DFT results

When a neutral C vacancy (next to 3 Ta and 3 Ti) in Ta3Ti2C5 (R-3m) (40-atom cell, from the pure elements) is calculated with PET-MAD-S 1.6 (machine-learned potential), the formation energy is 1.10 eV.